Within PBEsol on HSE06 geometries, substitutional Se on the O site (SeO) in IGZO (P2/m) (Ga and Zn ordered in rows, charge +1, spin 1/2, on the O site with 2 Ga and 2 Zn at a mean 2.03 Å, about Cs symmetry, nucleus: In with 6 O at 2.13 to 2.25 Å, 4.65 Å from the atom with the most spin, mean of 2 alike) (remark: this charge is never the stable one) is found to have an e²Qq/h of ¹¹⁵In of 199 MHz and a spin density integrated over the atom's Voronoi cell of 0.000 electrons.

Within r2SCAN on HSE06 geometries, a vacancy on the O sublattice (VO) in bixbyite indium oxide (Ia-3) (charge +1, spin 1/2, about C1 symmetry, nucleus: In with 5 O at 2.08 to 2.19 Å, with the most spin) (remark: probably depends on the cell's size) is found to have an e²Qq/h of ¹¹⁵In of -173 MHz and a spin density integrated over the atom's Voronoi cell of 0.102 electrons.